formula, space group, functional, mixing energy relative to CsH and RbH in the Fm-3m structure [meV per atom]
CsRbH2, P4/mmm, WC, 10.98